Computed values

Formula & System & Theory & Remark & Result \\
\hline
monoclinic hafnia & Y$_\text{Hf}$ defect, charge 0, spin 1/2, about C1 symmetry, nucleus: O with 3 Hf at 2.04 to 2.15 Å, 2.69 Å from the atom with the most spin & PBEsol on HSE06 geometries & a lower, rearranged state exists & a$_{iso}$(¹⁷O) -1.66 MHz; ¹⁷O dipolar hyperfine coupling T (A∥ = a$_{iso}$ + 2T) -7.33 MHz; e²qQ/h for ¹⁷O -0.47 MHz; spin density integrated over the atom's Voronoi cell 0.046 electrons \\
low quartz (silica) & Sn$_\text{Si}$-O$_\text{i}$ pair, charge +1, spin 1/2, about C1 symmetry, nucleus: O with 1 O at 1.32 Å and 1 Si at 1.74 Å, 1.32 Å from the atom with the most spin & r²SCAN on HSE06 geometries & in a test radical the isotropic part was over 25% off the all-electron value & a$_{iso}$(¹⁷O) -52.9 MHz; ¹⁷O dipolar hyperfine coupling T (A∥ = a$_{iso}$ + 2T) -72.5 MHz \\